At the DD-PBE0 on HSE06 geometries level, Al on B's site next to Al on B's site in h-BN (P63/mmc) (at the measured lattice, charge +1, spin 1/2, about C2 symmetry, nucleus: B with 3 N at 1.41 to 1.43 Å, 1.41 Å from the atom with the most spin) shows an a_iso(¹¹B) of -24.1 MHz, an axial part b of the boron-11 hyperfine tensor (where A∥ = a + 2b) of 3.38 MHz, an e²qQ/h for ¹¹B of 3.89 MHz and an atomic spin population (Voronoi partitioning) of -0.002 electrons.